formula  system  theory  remark  O-Si bond length (min) [Å]  longest O-Si bond distance [Å]  O(surface)-Mo(adsorbate) bond distance [Å]
dried amorphous SiO2, with strained, exposed Si and 1.4 free OH per nm²  surface O atom (bonded to 2 Si, and to Mo of the adsorbate; 0.5 Å below the adsorbate-free surface's top heavy atom) beside intact adsorbed MoOCl4, coverage 0.69 per nm²  r2SCAN+rVV10  one small patch, and a learned potential made the glass; the surface is metastable, as it has a lower form; at best metastable, as a reacted form is lower  1.67  1.90  2.25